At the RPBE ΔSCF on r²SCAN+rVV10 geometries level, a surface Cu atom (bonded to 9 Cu, and to 2 C of the adsorbate; 0.1 Å above the adsorbate-free surface's top heavy atom) beside intact adsorbed hexafluoroacetylacetone (enol) on bare Cu(111) (coverage 1.14 per nm²) (remark: its lab check passed, but had no case like this) shows a Cu 2p3/2 core-level binding energy relative to EF (calibrated against one experimental peak) of 932.82 eV and a Cu 2p3/2 core-level shift with respect to the substrate line of 0.01 eV.